Computed values

Compound  Space group  Theory  Remark  Result
MgPd2Ga2  P4/mbm  DFT-r2SCAN  -  unscreened plasma energy of free electrons 5.14 eV; lowest plasmon 13.78 eV; plasmonic quality −ε1/ε2 at 633 nm 0.38; sunlight absorbed by an opaque piece 37 %; daylight through a 10 nm film 26 %; width of hyperbolic range 0.00 eV
ScTi2SnN  P4/mmm  DFT-r2SCAN  -  colour CIELAB (L*) 75; colour CIELAB (a*) 1; colour CIELAB (b*) 6; colour CIELAB (C*) 6
Y7CoSe5  Cmc2_1  DFT-r2SCAN  -  volume 24.8 Å³ per atom
Hf3MoAl8  R3m  DFT-r2SCAN  -  states at the Fermi level per eV per atom of its element (Hf 5d) 0.70; states at the Fermi level per eV per atom of its element (Mo 4d) 1.02; states at the Fermi level per eV per atom of its element (Al 3p) 0.11
infinite-layer BaCuO2  -  DFT-r2SCAN  -  electrons per atom (filled shells, Ba 5p) 5.9; band centre from the Fermi level (filled shells, Ba 5p) -11.14 eV; electrons per atom (filled shells, Cu 3d) 9.3; band centre from the Fermi level (filled shells, Cu 3d) -2.96 eV; electrons per atom (filled shells, O 2p) 5.3; band centre from the Fermi level (filled shells, O 2p) -2.47 eV
BaAl2  P4/nmm  DFT-r2SCAN  metallic, and in good metals electrons carry most of the heat  bulk over shear modulus 1.35; longitudinal sound speed 3.79 km/s; transverse sound speed 2.31 km/s; mean sound speed 2.55 km/s; Debye temperature 247 K; minimum lattice thermal conductivity 0.49 W/(m K)
CaTiO3  P21/c  DFT-r2SCAN  -  mean Bader charge (Ca) 1.60 e; mean Bader charge (Ti) 2.26 e; mean Bader charge (O) -1.29 e
Y2Au4GaAl3  P-4m2  DFT-r2SCAN  -  nearest neighbours (Au–Al) 2.45 Å; nearest neighbours (Au–Ga) 2.58 Å; nearest neighbours (Y–Au) 3.28 Å
Zr2Pd4Cu3  C2/m  DFT-r2SCAN  -  unscreened plasma energy of free electrons 3.57 eV; least unscreened plasma energy over polarisations 3.01 eV; lowest plasmon 11.40 eV; sunlight absorbed by an opaque piece 46 %; daylight through a 10 nm film 21 %; width of hyperbolic range 0.00 eV
CsRb2KCl4  P2/m  r2SCAN+rVV10  -  distance to the next valence band 0.00 eV
La2Cu2O5  P-1  DFT-r2SCAN  -  formation energy -2.38 eV per atom
Li2CrO2  Immm  r2SCAN+U  -  mean Bader basin volume (Li) 2.9 Å³; mean Bader basin volume (Cr) 14.2 Å³; mean Bader basin volume (O) 15.1 Å³
Zr2Ta3Ge4  P2_1/c  DFT-r2SCAN  -  nearest neighbours (Ge–Ge) 2.57 Å; nearest neighbours (Ta–Ge) 2.58 Å; nearest neighbours (Zr–Ge) 2.77 Å
WHBr6  P-1  r2SCAN+U+rVV10  -  distance to the next valence band of its spin 0.27 eV
V5FeSi2  P-4m2  DFT-r2SCAN  -  calculated band gap 0.00 eV
Li3CoMn2O6  C2  r2SCAN+U shifted to the HSE06 gap  -  refractive index at long wavelengths 2.16; electronic permittivity 4.68; refractive index at 589 nm 2.28; birefringence at long wavelengths 0.203; birefringence at 589 nm 0.226; onset of direct absorption at 1 per μm 2.73 eV
Sc3Pd4Ge2Si2  Immm  DFT-r2SCAN  -  states at the Fermi level per eV per atom of its element (Sc 3d) 0.66; states at the Fermi level per eV per atom of its element (Pd 4d) 0.22; states at the Fermi level per eV per atom of its element (Ge 4s) 0.016; states at the Fermi level per eV per atom of its element (Ge 4p) 0.29; states at the Fermi level per eV per atom of its element (Si 3p) 0.39
ScHfSi4  Amm2  DFT-r2SCAN  -  volume 16.5 Å³ per atom
Y2Co2Sn2C  C2/m  DFT-r2SCAN  -  elastic constant (C46) 2.0 GPa
MgMnCr4Se8  F-43m  DFT-r2SCAN  -  elastic constant (C11) 99.7 GPa; elastic constant (C12) 59.8 GPa; elastic constant (C44) 37.5 GPa
Sr4Cu3In  Pmm2  DFT-r2SCAN  -  colour CIELAB (L*) 83; colour CIELAB (a*) -3; colour CIELAB (b*) 14; colour CIELAB (C*) 14
Sc2Hf2BiSb  I4mm  DFT-r2SCAN  -  electrons per atom (filled shells, Sc 3d) 1.9; band centre from the Fermi level (filled shells, Sc 3d) -1.66 eV; electrons per atom (filled shells, Hf 5d) 3.2; band centre from the Fermi level (filled shells, Hf 5d) -1.68 eV; electrons per atom (filled shells, Bi 6s) 1.6; band centre from the Fermi level (filled shells, Bi 6s) -11.81 eV
C13H18BrNO  P2_1  DFT-HSE06  -  calculated band gap 5.06 eV
TeSO4  Ima2  DFT-HSE06  -  calculated least direct gap 4.63 eV; calculated band gap with spin-orbit coupling 4.14 eV; calculated least direct gap with spin-orbit coupling 4.38 eV